Computed values

rev-vdW-DF2 run on the reaction Ir(C2H4)2(acac)(g) + 2 N2H4(g) → Ir(s) + 3/2 C2H4(g) + 4 HCN(g) + 2 CO(g) + 13/2 H2(g), acac: acetylacetonate (remark: this method missed its lab check, putting depositions too far uphill) finished: reaction energy (electronic) = 7.57 eV, Gibbs free energy of reaction at 200 °C and 1 bar partial pressure of each gas = -1.75 eV, Gibbs free energy of reaction at 300 °C and 1 bar partial pressure of each gas = -3.30 eV, Gibbs free energy of reaction at 400 °C and 1 bar partial pressure of each gas = -4.87 eV
rev-vdW-DF2 run on the reaction Pt(CH3)3Cp(g) + CH3CH(CH3)OH(g) → Pt(s) + CH3C(CH3)O(g) + 4 C2H2(g) + 4 H2(g) (remark: this method missed its lab check, putting depositions too far uphill) finished: reaction energy (electronic) = 9.41 eV, Gibbs free energy of reaction at 200 °C and 1 bar partial pressure of each gas = 3.58 eV, Gibbs free energy of reaction at 300 °C and 1 bar partial pressure of each gas = 2.60 eV, Gibbs free energy of reaction at 400 °C and 1 bar partial pressure of each gas = 1.61 eV
RPBE//rev-vdW-DF2 run on reaction W((CH3)3CN)2(N(CH3)2)2(g) + 5 chd(g) → W(s) + 5 cyclo[CH2CH2CH2CH2CHCH](g) + 2 CH3C(CH2)CH3(g) + 4 HCN(g), chd: 1,3-cyclohexadiene (remark: this method missed its lab check, putting depositions too far uphill) finished: reaction energy (electronic) = 1.36 eV, Gibbs free energy of reaction at 200 °C and 1 bar partial pressure of each gas = -2.52 eV, Gibbs free energy of reaction at 300 °C and 1 bar partial pressure of each gas = -3.26 eV, Gibbs free energy of reaction at 400 °C and 1 bar partial pressure of each gas = -3.99 eV
r2SCAN+rVV10//rev-vdW-DF2 run on reaction 4 Co(s) + Si2H6(g) → 2 Co2Si(s) + 3 H2(g) (remark: not checked against measurements) finished: reaction energy (electronic) = -2.59 eV, Gibbs free energy of reaction at 200 °C and 1 bar partial pressure of each gas = -3.53 eV, Gibbs free energy of reaction at 300 °C and 1 bar partial pressure of each gas = -3.71 eV, Gibbs free energy of reaction at 400 °C and 1 bar partial pressure of each gas = -3.88 eV
r2SCAN+rVV10//rev-vdW-DF2 run on reaction 1/2 [Cu(iPr-amd)]2(g) + 1/4 O2(g) → Cu(s) + CH3CH(CH3)NC(CH3)NC(CH3)CH3(g) + 1/2 H2O(g), iPr-amd: N,N'-diisopropylacetamidinate (remark: this method missed its lab check, putting depositions too far uphill) finished: reaction energy (electronic) = -0.72 eV, Gibbs free energy of reaction at 200 °C and 1 bar partial pressure of each gas = -1.54 eV, Gibbs free energy of reaction at 300 °C and 1 bar partial pressure of each gas = -1.69 eV, Gibbs free energy of reaction at 400 °C and 1 bar partial pressure of each gas = -1.85 eV
r2SCAN+rVV10//rev-vdW-DF2 run on the reaction Cu(hfac)(cod)(g) + 3 Al(CH3CH(CH2)CH3)3(g) → CuAl2(s) + Al(CH3CH(CH2)CH3)2(hfac)(g) + cod(g) + 7/2 CH3CH(CH3)CH3(g) + 7/2 CH3C(CH2)CH3(g), cod: 1,5-cyclooctadiene, hfac: hexafluoroacetylacetonate (remark: this method missed its lab check, putting depositions too far uphill) finished: reaction energy (electronic) = -2.44 eV, Gibbs free energy of reaction at 200 °C and 1 bar partial pressure of each gas = -6.16 eV, Gibbs free energy of reaction at 300 °C and 1 bar partial pressure of each gas = -6.89 eV, Gibbs free energy of reaction at 400 °C and 1 bar partial pressure of each gas = -7.61 eV
rev-vdW-DF2 run on the reaction Ni(CH2CHCH2)2(g) + 3 Al(CH3)3(g) + 5/2 H2(g) → NiAl(s) + 2 Al(CH2CHCH2)(CH3)2(g) + 5 CH4(g) (remark: this method missed its lab check, putting depositions too far uphill) finished: reaction energy (electronic) = -5.45 eV, Gibbs free energy of reaction at 200 °C and 1 bar partial pressure of each gas = -4.82 eV, Gibbs free energy of reaction at 300 °C and 1 bar partial pressure of each gas = -4.79 eV, Gibbs free energy of reaction at 400 °C and 1 bar partial pressure of each gas = -4.74 eV
RPBE//rev-vdW-DF2 run on reaction TiF4(g) + 16/3 SiH4(g) → TiSi2(s) + 1/3 SiHF3(g) + 3 SiH3F(g) + 6 H2(g) (remark: this method missed its lab check, putting depositions too far uphill) finished: reaction energy (electronic) = 0.01 eV, Gibbs free energy of reaction at 200 °C and 1 bar partial pressure of each gas = -1.57 eV, Gibbs free energy of reaction at 300 °C and 1 bar partial pressure of each gas = -1.87 eV, Gibbs free energy of reaction at 400 °C and 1 bar partial pressure of each gas = -2.19 eV